Simulation summary

Compound, Case, Functional, Remark, "La magmom, relaxed site [μB]", Shortest interatomic distance from La after relaxation [Å]
La interstitial in a-Ti37Al27C36, "relaxation started from the biggest holes in the network, averaged over sites", DFT-r2SCAN, a learned potential made the glass, 0.0, 2.64